Calculated properties

- In2Al3P5 in Imm2: GGA-PBEsol (remark: doubtful) relative permittivity ε_r (electronic contribution, averaged over directions) 9.269
- GaB7N8 in Imm2, No. 44, under 1 GPa pressure: rev-vdW-DF2 calculated E_gap 0.93 eV
- MoRuCN in P3m1, No. 156: PBE+SOC near-Fermi-level density of states (DOS, window half-width ≈ 0.2 eV) 0.552 states/eV per atom
- ordered Cd0.25Hg0.25Zn0.5S in P3m1, No. 156, ordering with P3m1 symmetry, 30% of pairs unlike: GGA-PBE (remark: doubtful: it includes the strain energy of another functional's geometry) relative energy vs. the P3m1 ordering with 20% heteroatomic pairs 0.949 meV/atom